Computed values

When ZnZrHfMg [P4mm] is calculated with DFT (PBEsol), the C$_{33}$ is 116.7 GPa, the C$_{44}$ is 63.86 GPa, the intraband plasma frequency ω$_{p}$ (isotropic average) is 3.847 eV, the Drude plasma frequency for light polarized in the basal plane is 4.311 eV, the unscreened plasma frequency along c is 2.688 eV and the ρ × λ (directional average) is 13.25 10⁻¹⁶ Ω m². We ran DFT (PBEsol) on TiMo$_{2}$C$_{3}$ [I4/mmm] and found that its C$_{33}$ is 730.8 GPa, its C$_{44}$ is 145.6 GPa, its Voigt-Reuss-Hill Poisson ratio ν$_{VRH}$ is 0.248, its longitudinal sound velocity v$_{l}$ (polycrystalline) is 8.806 km s⁻¹, its polycrystalline transverse sound velocity is 5.098 km s⁻¹ and its elastic-constant Debye temperature T$_{D}$ is 780.7 K. We ran DFT (PBEsol) on MgZr4Zn [P4/mmm] and found that its C$_{33}$ is 98.10 GPa, its C$_{44}$ is 49.71 GPa, its intraband plasma frequency ω$_{p}$ (isotropic average) is 3.266 eV, its Drude plasma frequency for light polarized in the basal plane is 3.534 eV, its unscreened plasma frequency along c is 2.653 eV and its ρ × λ (directional average) is 13.81 10⁻¹⁶ Ω m². We ran DFT (PBEsol) on Al$_{3}$PdIr$_{2}$ [P4/mmm] and found that its C$_{33}$ is 257.3 GPa, its C$_{44}$ is 116.9 GPa, its intraband plasma frequency ω$_{p}$ (isotropic average) is 5.168 eV, its Drude plasma frequency for light polarized in the basal plane is 4.638 eV, its unscreened plasma frequency along c is 6.089 eV and its ρ × λ (directional average) is 17.20 10⁻¹⁶ Ω m². We ran DFT (PBEsol) on Sr$_{2}$LiNS [P4/mmm] and found that its C$_{33}$ is 110.7 GPa, its C$_{44}$ is 26.55 GPa, its optical transition energy (median) is 4.219 eV, its Voigt-Reuss-Hill Poisson ratio ν$_{VRH}$ is 0.217, its longitudinal sound velocity v$_{l}$ (polycrystalline) is 5.438 km s⁻¹ and its polycrystalline transverse sound velocity is 3.270 km s⁻¹. When VTi$_{3}$C$_{2}$As$_{2}$ [P3m1] is calculated with DFT (PBEsol), the C$_{33}$ is 321.2 GPa, the C$_{44}$ is 169.7 GPa, the Voigt-Reuss-Hill Poisson ratio ν$_{VRH}$ is 0.294, the longitudinal sound velocity v$_{l}$ (polycrystalline) is 7.144 km s⁻¹, the polycrystalline transverse sound velocity is 3.860 km s⁻¹ and the elastic-constant Debye temperature T$_{D}$ is 552.2 K. We ran DFT (PBEsol) on SnAl$_{2}$MgAs$_{4}$ [I-42m] and found that its C$_{33}$ is 87.07 GPa, its C$_{44}$ is 37.88 GPa, its highest Γ-point phonon frequency of the simulation cell is 346.0 cm-1, its Voigt-Reuss-Hill Poisson ratio ν$_{VRH}$ is 0.296, its longitudinal sound velocity v$_{l}$ (polycrystalline) is 4.908 km s⁻¹ and its polycrystalline transverse sound velocity is 2.641 km s⁻¹. When Pt$_{3}$TeS$_{4}$Se [R3] is calculated with rVV10, the C$_{33}$ is 35.75 GPa, the C$_{44}$ is 27.16 GPa and the Voigt-Reuss-Hill Poisson ratio ν$_{VRH}$ is 0.241. When LaSc2S3 [P-3m1] is calculated with DFT (PBEsol), the C$_{33}$ is 148.6 GPa, the C$_{44}$ is 85.69 GPa, the intraband plasma frequency ω$_{p}$ (isotropic average) is 5.431 eV, the Drude plasma frequency for light polarized in the basal plane is 5.276 eV, the unscreened plasma frequency along c is 5.727 eV and the ρ × λ (directional average) is 11.85 10⁻¹⁶ Ω m². When Al$_{3}$RhTa$_{2}$ [P6$_{3}$/mmc] is calculated with HSE06 hybrid DFT, the C$_{33}$ is 363.8 GPa, the C$_{44}$ is 124.2 GPa, the Voigt-Reuss-Hill Poisson ratio ν$_{VRH}$ is 0.248, the longitudinal sound velocity v$_{l}$ (polycrystalline) is 5.891 km s⁻¹, the polycrystalline transverse sound velocity is 3.409 km s⁻¹ and the elastic-constant Debye temperature T$_{D}$ is 455.2 K. When ZrLiRbF$_{6}$ [P312] is calculated with DFT-LDA, the C$_{33}$ is 39.78 GPa, the C$_{44}$ is 17.77 GPa, the Voigt-Reuss-Hill Poisson ratio ν$_{VRH}$ is 0.331, the longitudinal sound velocity v$_{l}$ (polycrystalline) is 3.825 km s⁻¹, the polycrystalline transverse sound velocity is 1.921 km s⁻¹ and the elastic-constant Debye temperature T$_{D}$ is 254.9 K. When AlZn$_{3}$Ni$_{4}$ [I4/mmm] is calculated with HSE06 hybrid DFT, the C$_{33}$ is 186.0 GPa, the C$_{44}$ is 116.8 GPa, the Voigt-Reuss-Hill Poisson ratio ν$_{VRH}$ is 0.300, the longitudinal sound velocity v$_{l}$ (polycrystalline) is 5.602 km s⁻¹, the polycrystalline transverse sound velocity is 2.993 km s⁻¹ and the elastic-constant Debye temperature T$_{D}$ is 437.2 K. When Pd9InSb2 [P-3m1] is calculated with DFT (PBEsol), the C$_{33}$ is 276.9 GPa, the C$_{44}$ is 57.91 GPa, the Voigt-Reuss-Hill Poisson ratio ν$_{VRH}$ is 0.341, the longitudinal sound velocity v$_{l}$ (polycrystalline) is 4.737 km s⁻¹, the polycrystalline transverse sound velocity is 2.327 km s⁻¹ and the elastic-constant Debye temperature T$_{D}$ is 310.4 K. We ran HSE06 hybrid DFT on Li$_{2}$KPS$_{4}$ [I-42m] and found that its C$_{33}$ is 36.25 GPa, its C$_{44}$ is 18.11 GPa, its Voigt-Reuss-Hill Poisson ratio ν$_{VRH}$ is 0.258, its longitudinal sound velocity v$_{l}$ (polycrystalline) is 5.109 km s⁻¹, its polycrystalline transverse sound velocity is 2.916 km s⁻¹ and its elastic-constant Debye temperature T$_{D}$ is 346.6 K. We ran DFT (PBEsol) on MgGePAs [R3m] and found that its C$_{33}$ is 96.18 GPa, its C$_{44}$ is 16.35 GPa, its Voigt-Reuss-Hill Poisson ratio ν$_{VRH}$ is 0.334, its longitudinal sound velocity v$_{l}$ (polycrystalline) is 4.807 km s⁻¹, its polycrystalline transverse sound velocity is 2.398 km s⁻¹ and its elastic-constant Debye temperature T$_{D}$ is 278.5 K. We ran DFT (PBEsol) on MgHg2ZnSe4 [P-42m] and found that its C$_{33}$ is 63.13 GPa, its C$_{44}$ is 24.82 GPa, its Voigt-Reuss-Hill Poisson ratio ν$_{VRH}$ is 0.355, its longitudinal sound velocity v$_{l}$ (polycrystalline) is 3.453 km s⁻¹, its polycrystalline transverse sound velocity is 1.636 km s⁻¹ and its elastic-constant Debye temperature T$_{D}$ is 184.0 K. When Ta2Zr3VN6 [P-6m2] is calculated with DFT (PBEsol), the C$_{33}$ is 571.8 GPa, the C$_{44}$ is 102.8 GPa, the Voigt-Reuss-Hill Poisson ratio ν$_{VRH}$ is 0.290, the longitudinal sound velocity v$_{l}$ (polycrystalline) is 7.055 km s⁻¹, the polycrystalline transverse sound velocity is 3.839 km s⁻¹ and the elastic-constant Debye temperature T$_{D}$ is 577.6 K. When YCa$_{2}$S$_{3}$ [P-3m1] is calculated with DFT (PBEsol), the C$_{33}$ is 122.8 GPa, the C$_{44}$ is 62.57 GPa, the intraband plasma frequency ω$_{p}$ (isotropic average) is 3.512 eV, the Drude plasma frequency for light polarized in the basal plane is 4.118 eV, the unscreened plasma frequency along c is 1.758 eV and the ρ × λ (directional average) is 27.63 10⁻¹⁶ Ω m². When Bi2GeSb2Te7 [P-3m1] is calculated with rVV10, the C$_{33}$ is 45.50 GPa, the C$_{44}$ is 27.77 GPa and the Voigt-Reuss-Hill Poisson ratio ν$_{VRH}$ is 0.245. When CuLaAg [P4/nmm] is calculated with DFT (PBEsol), the C$_{33}$ is 84.85 GPa, the C$_{44}$ is 25.20 GPa, the intraband plasma frequency ω$_{p}$ (isotropic average) is 4.170 eV, the Drude plasma frequency for light polarized in the basal plane is 4.545 eV, the unscreened plasma frequency along c is 3.295 eV and the ρ × λ (directional average) is 11.00 10⁻¹⁶ Ω m². When Mg$_{2}$Cu$_{2}$Sr$_{3}$P$_{4}$ [P-3m1] is calculated with DFT (PBEsol), the C$_{33}$ is 104.3 GPa, the C$_{44}$ is 46.79 GPa, the Voigt-Reuss-Hill Poisson ratio ν$_{VRH}$ is 0.211, the longitudinal sound velocity v$_{l}$ (polycrystalline) is 5.657 km s⁻¹, the polycrystalline transverse sound velocity is 3.425 km s⁻¹ and the elastic-constant Debye temperature T$_{D}$ is 407.4 K. When Pb$_{4}$CaS$_{5}$ [I4/m] is calculated with DFT (PBEsol), the C$_{33}$ is 146.7 GPa, the C$_{44}$ is 19.90 GPa, the Voigt-Reuss-Hill Poisson ratio ν$_{VRH}$ is 0.270, the longitudinal sound velocity v$_{l}$ (polycrystalline) is 3.899 km s⁻¹, the polycrystalline transverse sound velocity is 2.188 km s⁻¹ and the elastic-constant Debye temperature T$_{D}$ is 247.4 K. When Al$_{4}$Ru$_{5}$Ta [P4/mmm] is calculated with DFT (PBEsol), the C$_{33}$ is 378.3 GPa, the C$_{44}$ is 117.6 GPa, the Voigt-Reuss-Hill Poisson ratio ν$_{VRH}$ is 0.280, the longitudinal sound velocity v$_{l}$ (polycrystalline) is 6.324 km s⁻¹, the polycrystalline transverse sound velocity is 3.496 km s⁻¹ and the elastic-constant Debye temperature T$_{D}$ is 484.4 K. When Ti$_{5}$Sc [P-62m] is calculated with DFT (PBEsol), the C$_{33}$ is 182.2 GPa, the C$_{44}$ is 45.47 GPa, the Voigt-Reuss-Hill Poisson ratio ν$_{VRH}$ is 0.297, the longitudinal sound velocity v$_{l}$ (polycrystalline) is 6.157 km s⁻¹, the polycrystalline transverse sound velocity is 3.307 km s⁻¹ and the elastic-constant Debye temperature T$_{D}$ is 422.4 K. We ran HSE06 hybrid DFT on Sn$_{2}$Ge$_{3}$C [P3m1] and found that its C$_{33}$ is 176.8 GPa, its C$_{44}$ is 42.26 GPa, its Voigt-Reuss-Hill Poisson ratio ν$_{VRH}$ is 0.245, its hardness (Vickers, empirical estimate) is 6.901 GPa, its longitudinal sound velocity v$_{l}$ (polycrystalline) is 4.834 km s⁻¹ and its polycrystalline transverse sound velocity is 2.810 km s⁻¹. We ran DFT (PBEsol) on InPO$_{4}$ [I4$_{1}$/amd] and found that its C$_{33}$ is 396.6 GPa, its C$_{44}$ is 67.78 GPa, its Voigt-Reuss-Hill Poisson ratio ν$_{VRH}$ is 0.320, its longitudinal sound velocity v$_{l}$ (polycrystalline) is 6.604 km s⁻¹, its polycrystalline transverse sound velocity is 3.398 km s⁻¹ and its elastic-constant Debye temperature T$_{D}$ is 508.3 K. When IrTi$_{4}$ [I4/m] is calculated with DFT (PBEsol), the C$_{33}$ is 235.1 GPa, the C$_{44}$ is 80.22 GPa, the Voigt-Reuss-Hill Poisson ratio ν$_{VRH}$ is 0.303, the longitudinal sound velocity v$_{l}$ (polycrystalline) is 5.455 km s⁻¹, the polycrystalline transverse sound velocity is 2.900 km s⁻¹ and the elastic-constant Debye temperature T$_{D}$ is 386.7 K. When VTi$_{5}$C$_{3}$N$_{3}$ [P3m1] is calculated with DFT (PBEsol), the C$_{33}$ is 546.3 GPa, the C$_{44}$ is 221.5 GPa, the Voigt-Reuss-Hill Poisson ratio ν$_{VRH}$ is 0.209, the longitudinal sound velocity v$_{l}$ (polycrystalline) is 10.29 km s⁻¹, the polycrystalline transverse sound velocity is 6.236 km s⁻¹ and the elastic-constant Debye temperature T$_{D}$ is 971.8 K. We ran HSE06 hybrid DFT on InB$_{3}$P$_{2}$Sb$_{2}$ [P-4m2] and found that its C$_{33}$ is 209.3 GPa, its C$_{44}$ is 89.46 GPa, its Voigt-Reuss-Hill Poisson ratio ν$_{VRH}$ is 0.203, its hardness (Vickers, empirical estimate) is 11.76 GPa, its longitudinal sound velocity v$_{l}$ (polycrystalline) is 6.302 km s⁻¹ and its polycrystalline transverse sound velocity is 3.848 km s⁻¹. We ran DFT (PBEsol) on TlRb$_{2}$CsCl$_{6}$ [R3] and found that its C$_{33}$ is 14.39 GPa, its C$_{44}$ is 6.32 GPa, its Voigt-Reuss-Hill Poisson ratio ν$_{VRH}$ is 0.357, its longitudinal sound velocity v$_{l}$ (polycrystalline) is 2.508 km s⁻¹, its polycrystalline transverse sound velocity is 1.183 km s⁻¹ and its elastic-constant Debye temperature T$_{D}$ is 119.5 K. We ran DFT (PBEsol) on TiLi$_{2}$MgSe$_{4}$ [I-4] and found that its C$_{33}$ is 41.59 GPa, its C$_{44}$ is 12.33 GPa, its highest Γ-point phonon frequency of the simulation cell is 344.8 cm-1, its Voigt-Reuss-Hill Poisson ratio ν$_{VRH}$ is 0.365, its longitudinal sound velocity v$_{l}$ (polycrystalline) is 3.659 km s⁻¹ and its polycrystalline transverse sound velocity is 1.685 km s⁻¹. When TiBaP$_{2}$O$_{8}$ [P-3m1] is calculated with DFT (PBEsol), the C$_{33}$ is 84.21 GPa, the C$_{44}$ is 40.88 GPa, the Voigt-Reuss-Hill Poisson ratio ν$_{VRH}$ is 0.274, the longitudinal sound velocity v$_{l}$ (polycrystalline) is 5.977 km s⁻¹, the polycrystalline transverse sound velocity is 3.337 km s⁻¹ and the elastic-constant Debye temperature T$_{D}$ is 459.2 K.